single Ni atom adsorbed at a close-packed step of W(110)
functional: transition-state theory on RPBE with r2SCAN+rVV10's prefactor
remark: the same calculation in r2SCAN+rVV10 missed its lab check on barriers
terrace hopping rate per path at 25 °C: 22000 s⁻¹
terrace hopping rate per path at 100 °C: 810000 s⁻¹
terrace hopping rate per path at 250 °C: 5.1e+07 s⁻¹
terrace hopping rate per path at 400 °C: 5.1e+08 s⁻¹

an O vacancy near the interface of amorphous HfO2 on monolayer MoS2, 2.1 Å into the amorphous HfO2 from interface 1, total charge +1, reaction: H in the O vacancy → the vacancy + H on a nearby anion
functional: HISS
remark: one path at one site in one model; the path may cross electronic states; may include a change elsewhere in the stack; not checked against measurements
forward reaction barrier: 2.74 eV